First-principles data

monoclinic Ho2Al3Si2 (C2/m) by r²SCAN, with independent particles -> thin-film extinction coefficient (k) at λ = 193 nm 2.44, index of refraction of the film at 193 nm 0.98, film thickness required to reach an optical density of 3 at 193 nm 46 nm
orthorhombic CaPb3Te4 (Cmmm), temperature: 600, carriers: holes, doping: 19 by r²SCAN -> p-type power factor anisotropy at 600 K (AMSET, best-axis peak over worst-axis value at the same doping) 2.1, peak p-type ZT at 600 K with an assumed lattice thermal conductivity 0.36, hole deformation potential 2.1 eV, optical dielectric constant (AMSET input) 15.4
monoclinic Rb2Ce3O6 (C2/m) by r²SCAN -> atomic volume 20 Å3/atom
CuGaSnS4 (I-4) by HSE -> magnetic moment per atom 0.0 μB per atom
tetragonal BeCdGe2As4 (I-4) by HSE -> atomic volume 22 Å3/atom
δ-Pd2Al3 by r²SCAN -> magnetic moment per atom 0.0 μB per atom
DyAlO3 (Pnma) by r²SCAN+rVV10 -> atomic volume 10 Å3/atom
Zr4Ir (I4/m), (310) surface by r²SCAN -> specific surface energy 1.7 J m⁻²
triclinic Ca5Mo2N7 (P-1) by r²SCAN, of the electrons alone, at long wavelengths -> birefringence Δn 0.159, n 2.347
hexagonal DyNiZn(11-21) surface (P-62m), nonmagnetic calculation by r²SCAN -> specific surface energy 1.3 J m⁻²
hexagonal V2SiC (P63/mmc) by r²SCAN -> r2SCAN resistivity of a square wire of width 8 nm at 300 K, including any spin-orbit correction 41.8 μΩ-cm, τ_Drude (300 K, r2SCAN, SOC-corrected where applicable) 18.3 fs, ρ_ph(77 K) from Ziman's formula (r2SCAN, with any SOC correction) 1.51 μΩ-cm, r2SCAN plasma energy including any spin-orbit correction 3.47 eV, relative increase in electron-phonon resistivity with temperature at 300 K in r²SCAN (spin-orbit correction included, if any) 0.466 % per K, resistivity along the most resistive direction divided by that along the least resistive (r²SCAN, any spin-orbit correction included) 1.10
Y2GaN3 (C2/c) by r²SCAN -> E_form -1.4 eV per atom